Simulation summary

Pb2AlTaO6 (Pmm2) by TASK -> hole mass (harmonic mean over directions) 0.565 m_e
BiLaNa2S3Te (Pm, No. 6) by HSE06 -> hole mass (harmonic mean over directions) 0.696 m_e
Cs2AlCl5 (I4mm) by HSE06 (remark: doubtful) -> hole mass (harmonic mean over directions) 3.064 m_e
Be2HgS2Se2Zn (Cmm2, No. 35) by r²SCAN -> hole mass (harmonic mean over directions) 0.368 m_e, highest zone-centre vibration of the computed cell 511.2 cm⁻¹, energy of mixing from HgZn3S2Se2 and HgBe3S2Se2 in the Cmm2 structure 1.321 meV/atom
CaMgO5Zn3 (Imm2, No. 44) by LDA -> hole mass (harmonic mean over directions) 1.951 m_e
GaLi2ScSe4 (I-4, No. 82) by r2SCAN+D3(BJ)-ATM (remark: doubtful) -> hole mass (harmonic mean over directions) 1.405 m_e
Mg6S4SeTe (Cm, No. 8) by r²SCAN (remark: doubtful) -> hole mass (harmonic mean over directions) 0.944 m_e
Ba2PbF6 (Immm) by MS-B86bl -> hole mass (harmonic mean over directions) 3.323 m_e
Al2As7Ga2In3 (I-4m2, No. 119) by GGA-PBEsol (remark: doubtful: the gap is so narrow that the bands may be inverted) -> hole mass (harmonic mean over directions) 0.064 m_e
HgMg3Se3Te (P3m1, No. 156) by AM05 -> hole mass (harmonic mean over directions) 0.224 m_e
Ag4Au2NbS8Ta (P-4m2, No. 115) by r²SCAN -> hole mass (harmonic mean over directions) 0.670 m_e, highest zone-centre vibration of the computed cell 393.7 cm⁻¹, energy of mixing from Ag6TaNbS8 and Au6TaNbS8 in the P-4m2 structure -0.191 meV/atom
Al4InN5 (Imm2, No. 44) by AK13 (remark: doubtful) -> hole mass (harmonic mean over directions) 1.277 m_e
CsO2Rb (Imm2, No. 44) by LDA -> hole mass (harmonic mean over directions) 1.498 m_e
Ag2BeGeS4 (I-4, No. 82) by TASK (remark: doubtful) -> hole mass (harmonic mean over directions) 0.920 m_e
HO3ScSr2 (I4mm, No. 107) by r²SCAN -> hole mass (harmonic mean over directions) 1.690 m_e
Al2ClCuSe3 (Cm, No. 8) by r²SCAN (remark: doubtful) -> hole mass (harmonic mean over directions) 1.008 m_e